DFT results

At the MACE-MPA-0 (machine-learned potential) level, RhPd3 (space group Pmmn, orthorhombic) shows a polycrystalline shear modulus in the Voigt-Reuss-Hill approximation of 54.94 GPa, a Young's modulus E in the Hill approximation of 147.7 GPa, a ν_H of 0.344, a polycrystalline longitudinal sound velocity of 4.477 km/s, an aggregate shear-wave velocity V_S of 2.182 km/s and a Debye temperature from elastic wave velocities of 294.7 K. At the PET-OMat-S (machine-learned potential) level, CoAu2Ga2 (space group P3m1, trigonal) shows a polycrystalline shear modulus in the Voigt-Reuss-Hill approximation of 23.52 GPa, a Young's modulus E in the Hill approximation of 65.61 GPa, a stiffness matrix element C11 of 134.6 GPa, a stiffness matrix element C12 of 94.81 GPa, a stiffness matrix element C13 of 79.27 GPa and a stiffness matrix element C33 of 159.7 GPa. At the SevenNet-l3i5 (machine-learned potential) level, Ag2AlBSe4 (space group I-4) shows a polycrystalline shear modulus in the Voigt-Reuss-Hill approximation of 16.06 GPa, a Young's modulus E in the Hill approximation of 44.10 GPa, a stiffness matrix element C11 of 80.29 GPa, a stiffness matrix element C12 of 51.69 GPa, a stiffness matrix element C13 of 48.63 GPa and a stiffness matrix element C33 of 65.03 GPa. At the PET-OMat-S (machine-learned potential) level, MgZr4InC2 (space group P-6m2, hexagonal) shows a polycrystalline shear modulus in the Voigt-Reuss-Hill approximation of 54.48 GPa, a Young's modulus E in the Hill approximation of 136.8 GPa, a stiffness matrix element C11 of 208.4 GPa, a stiffness matrix element C12 of 61.30 GPa, a stiffness matrix element C13 of 35.74 GPa and a stiffness matrix element C33 of 166.4 GPa. According to PET-OMat-S (machine-learned potential), ZrHfN2 (space group P3m1, trigonal) has a polycrystalline shear modulus in the Voigt-Reuss-Hill approximation of 133.2 GPa, a Young's modulus E in the Hill approximation of 337.8 GPa, a stiffness matrix element C11 of 411.5 GPa, a stiffness matrix element C12 of 146.0 GPa, a stiffness matrix element C13 of 173.5 GPa and a stiffness matrix element C33 of 376.0 GPa. According to PET-OMAD-S (machine-learned potential), Zr3In2S6 (space group C2/m, monoclinic) has a polycrystalline shear modulus in the Voigt-Reuss-Hill approximation of 23.81 GPa, a Young's modulus E in the Hill approximation of 60.37 GPa, a ν_H of 0.268, a polycrystalline longitudinal sound velocity of 4.021 km/s, an aggregate shear-wave velocity V_S of 2.264 km/s and a Debye temperature from elastic wave velocities of 265.2 K. At the MACE-MPA-0 (machine-learned potential) level, La2Cu2AlInGa4 (space group Pmm2, orthorhombic) shows a polycrystalline shear modulus in the Voigt-Reuss-Hill approximation of 42.90 GPa, a Young's modulus E in the Hill approximation of 106.8 GPa, a ν_H of 0.245, a polycrystalline longitudinal sound velocity of 4.341 km/s, an aggregate shear-wave velocity V_S of 2.522 km/s and a Debye temperature from elastic wave velocities of 305.3 K. At the PET-OMat-S (machine-learned potential) level, Hf2WSi3C6 (space group P3m1, trigonal) shows a polycrystalline shear modulus in the Voigt-Reuss-Hill approximation of 64.51 GPa, a Young's modulus E in the Hill approximation of 172.9 GPa, a stiffness matrix element C11 of 298.8 GPa, a stiffness matrix element C12 of 110.4 GPa, a stiffness matrix element C13 of 114.9 GPa and a stiffness matrix element C33 of 346.9 GPa. According to MACE-MPA-0 (machine-learned potential), NbMoCu2Al4 (space group C2, monoclinic) has a polycrystalline shear modulus in the Voigt-Reuss-Hill approximation of 56.89 GPa, a Young's modulus E in the Hill approximation of 151.1 GPa, a largest normal-mode wavenumber at the simulation cell's Brillouin-zone center of 379.5 1/cm, a ΔE relative to the P-4m2 configuration of 0.387 meV per atom, a ν_H of 0.328 and a polycrystalline longitudinal sound velocity of 6.123 km/s. According to r²SCAN, YGaF6 (space group Fm-3m, cubic) has a polycrystalline shear modulus in the Voigt-Reuss-Hill approximation of 40.90 GPa, a Young's modulus E in the Hill approximation of 107.9 GPa, a stiffness matrix element C11 of 250.1 GPa, a stiffness matrix element C12 of 23.66 GPa and a stiffness matrix element C44 of 17.28 GPa. At the PET-OMat-S (machine-learned potential) level, TiWAs2 (space group Pmc21) shows a polycrystalline shear modulus in the Voigt-Reuss-Hill approximation of 82.81 GPa, a Young's modulus E in the Hill approximation of 208.0 GPa, a ν_H of 0.256, a polycrystalline longitudinal sound velocity of 5.187 km/s, an aggregate shear-wave velocity V_S of 2.971 km/s and a Debye temperature from elastic wave velocities of 383.1 K. At the MACE-MPA-0 (machine-learned potential) level, CdHg3S4 (space group P-43m, cubic) (constrained to the MgHg3S4 lattice) shows a polycrystalline shear modulus in the Voigt-Reuss-Hill approximation of 13.61 GPa, a Young's modulus E in the Hill approximation of 37.86 GPa, a stiffness matrix element C11 of 66.03 GPa, a stiffness matrix element C12 of 53.76 GPa, a stiffness matrix element C44 of 23.02 GPa and a ν_H of 0.391.